Calculated properties

Crystal	System	Theory	Remark	Enthalpy at 298 K relative to the separated reactants [kJ/mol]
reactant complex of the gas-phase protolysis WH2Cp2 + HCl → WHCp2Cl + H2	total electron spin 0	ωB97M-V//ωB97X-D3(BJ)	not checked against measurements	-33.5